Computed values

PBEsol predicts that O-site N in TiN(111)/o-phase Hf0.5Zr0.5O2/TiN(111) (1.1 Å from the outermost atomic plane of the electrode at interface 1, coordinated by 3 Ti and 1 Zr, 6.3×10¹³ cm⁻²) (remark: one site in one model) has a Bader electrons gained by the electrode from the defect of -0.08 and a Bader charge of the N atom of -1.58 e.

PBEsol predicts that interstitial F in a stack of monoclinic HfO2(001) sandwiched between Ti3AlC(001) electrodes (2.0 Å from the outermost atomic plane of the electrode at interface 1, 7.5×10¹³ cm⁻²) (remark: one site in one model) has a Bader electrons gained by the electrode from the defect of -0.49 and a Bader charge of the F atom of -0.91 e.

LAK predicts that an O vacancy in an Mo(110)/amorphous Al2O3/Mo(110) stack with 6.2 more O per nm² (1.2 Å from the outermost atomic plane of the electrode at interface 2, coordinated by 1 Al and 3 Mo, 8.9×10¹³ cm⁻²) (remark: one site in one model; unstable Bader basins) has a Bader electrons gained by the electrode from the defect of 0.88.

LAK gives an O vacancy in an Ru(0001)/amorphous SiO2/Ru(0001) stack with 1.1 more O per nm² (2.0 Å from the outermost atomic plane of the electrode at interface 1, coordinated by 1 Ru and 1 Si, 10.5×10¹³ cm⁻²) (remark: one site in one model) a Bader electrons gained by the electrode from the defect of 0.53.

PBEsol predicts that interstitial N in a stack of amorphous Al2O3 sandwiched between TiN(001) electrodes (1.7 Å from the outermost atomic plane of the electrode at interface 1, 8.6×10¹³ cm⁻²) (remark: one site in one model) has a Bader electrons gained by the electrode from the defect of -1.51 and a Bader charge of the N atom of -1.78 e.

r²SCAN predicts that an O vacancy in a stack of monoclinic ZrO2(010) sandwiched between TiN(001) electrodes (distance to the outermost electrode plane 4.3 Å, interface 2, in ZrO2 (monoclinic), coordination 3 Zr, sheet density 9.2×10¹³ cm⁻²) (remark: one site in one model) has a Bader electrons gained by the electrode from the defect of 0.09 and a minimum Zr–Zr separation across the vacancy of 3.23 Å.

r²SCAN gives oxygen vacancy defect in an amorphous HfO2 capacitor with top and bottom Pt(111) electrodes (2.1 Å from the outermost atomic plane of the electrode at interface 1, coordinated by 2 Hf and 1 Pt, 9.9×10¹³ cm⁻²) (remark: one site in one model) a Bader electrons gained by the electrode from the defect of 0.93 and a shortest interatomic distance across the vacancy (Hf–Pt) of 3.05 Å.

HSE06 predicts that an O vacancy in an W(110)/amorphous Al2O3/W(110) stack with 6.2 more O per nm² (1.3 Å from the outermost atomic plane of the electrode at interface 1, coordinated by 1 Al and 3 W, 8.8×10¹³ cm⁻²) (remark: one site in one model; unstable Bader basins) has a Bader electrons gained by the electrode from the defect of 1.20.

HSE06 gives N interstitial in an amorphous HfO2 stack sandwiched between TiN(001) electrodes, with 5.2 more O atoms per nm² (1.2 Å from the outermost atomic plane of the electrode at interface 1, 8.6×10¹³ cm⁻²) (remark: one site in one model; includes another atom's leaving its site) a Bader electrons gained by the electrode from the defect of -1.31 and a Bader charge of the N atom of -0.95 e.

HSE06 predicts that an O vacancy in a stack of monoclinic HfO2(010) sandwiched between Mo(110) electrodes (2.2 Å from the outermost atomic plane of the electrode at interface 2, coordinated by 2 Hf and 1 Mo, 9.4×10¹³ cm⁻²) (remark: one site in one model) has a Bader electrons gained by the electrode from the defect of 0.77.

PBEsol gives F substituting for O in a TaC(001)/monoclinic HfO2(001)/TaC(001) stack (2.1 Å from the outermost atomic plane of the electrode at interface 1, coordinated by 2 Hf and 1 Ta, 7.5×10¹³ cm⁻²) (remark: one site in one model; only metastable here) a Bader electrons gained by the electrode from the defect of 0.32 and a Bader charge of the F atom of -0.80 e.

LAK gives interstitial oxygen in an m-HfO2(010) stack contacted on both sides by W(110) electrodes (1.6 Å from the outermost atomic plane of the electrode at interface 2, 9.4×10¹³ cm⁻²) (remark: one site in one model) a Bader electrons gained by the electrode from the defect of -0.99 and a Bader charge of the O atom of -1.35 e.

LAK predicts that an oxygen vacancy in a stack of a-Al2O3 between two TaN(001) electrodes (in a-Al2O3, 7.1 Å from the outermost atomic plane of the electrode at interface 1, coordinated by 3 Al, 8.0×10¹³ cm⁻²) (remark: one site in one model; unstable Bader basins) has a Bader electrons gained by the electrode from the defect of -0.01.

HSE06 gives oxygen vacancy defect in an amorphous ZrO2 capacitor with top and bottom Pt(111) electrodes (in a-ZrO2, 3.9 Å from the outermost atomic plane of the electrode at interface 1, coordinated by 3 Zr, 9.9×10¹³ cm⁻²) (remark: one site in one model; includes another atom's leaving its site; run without spin) a Bader electrons gained by the electrode from the defect of 0.87 and a minimum Zr–Zr separation across the vacancy of 3.60 Å.

LAK predicts that La substituting for Si in a stack of amorphous SiO2 sandwiched between W(110) electrodes, with 1.8 nm⁻² of excess O (at interface 1, 3.0 Å from the electrode's outer plane, bonded to 4 O, 8.8×10¹³ per cm²) (remark: one site in one model; the defect moves or rebonds away from this site; includes another atom's leaving its site) has a Bader electrons gained by the electrode from the defect of -0.44 and a Bader charge of the La atom of 2.17 e.

r²SCAN gives H on O's site in a stack of amorphous Al2O3 between Ru(0001) electrodes (1.1 Å from the outermost atomic plane of the electrode at interface 1, coordinated by 2 Al and 1 Ru, 10.5×10¹³ cm⁻²) (remark: one site in one model; the defect moves or rebonds away from this site) a Bader electrons gained by the electrode from the defect of 0.91, a nearest-neighbour distance of the H atom (H–Ru) of 1.81 Å and a Bader charge of the H atom of -0.32 e.

HSE06 predicts that an O vacancy in a stack of amorphous SiO2 between Mo(110) electrodes with 1.8 more O per nm² (3.6 Å from the electrode's outer plane at interface 2, in the amorphous SiO2, at a site bonded to 2 Si, 8.9×10¹³ per cm²) (remark: one site in one model) has a Bader electrons gained by the electrode from the defect of -0.04 and a minimum Si–Si separation across the vacancy of 2.52 Å.

PBEsol gives Al on Hf's site in a stack of amorphous HfO2 between Ru(0001) electrodes (2.6 Å from the outermost atomic plane of the electrode at interface 1, coordinated by 5 O and 3 Ru, 10.5×10¹³ cm⁻²) (remark: one site in one model; includes another atom's leaving its site) a Bader electrons gained by the electrode from the defect of -0.40 and a Bader charge of the Al atom of 2.51 e.

HSE06 predicts that interstitial H in a stack of amorphous HfO2 sandwiched between TaN(001) electrodes (2.1 Å from the outermost atomic plane of the electrode at interface 1, 8.0×10¹³ cm⁻²) (remark: one site in one model) has a Bader electrons gained by the electrode from the defect of -0.19 and a Bader charge of the H atom of -0.58 e.

LAK predicts that an oxygen vacancy in a stack of a-Ta2O5 between two TiN(001) electrodes (2.1 Å from the outermost atomic plane of the electrode at interface 1, coordinated by 2 Ta and 1 Ti, 8.6×10¹³ cm⁻²) (remark: one site in one model) has a Bader electrons gained by the electrode from the defect of 0.17.

HSE06 gives one F atom replacing O in the W(001)/o-Hf0.5Zr0.5O2/W(001) structure (2.2 Å from the outermost atomic plane of the electrode at interface 2, coordinated by 1 W and 2 Zr, 7.5×10¹³ cm⁻²) (remark: one site in one model) a Bader electrons gained by the electrode from the defect of 0.27 and a Bader charge of the F atom of -0.82 e.

HSE06 predicts that La on Hf's site in a stack of amorphous HfO2 and amorphous SiO2 between TiN(001) electrodes with 1.7 more O per nm² (11.2 Å from the electrode's outer plane at interface 2 (with the amorphous SiO2) and 0.3 Å from the boundary between the oxides, in the amorphous HfO2, at a site bonded to 6 O, 8.6×10¹³ per cm²) (remark: one site in one model) has a Bader electrons gained by the electrode from the defect of -0.52, a nearest-neighbour distance of the La atom (La–O) of 2.21 Å and a Bader charge of the La atom of 2.27 e.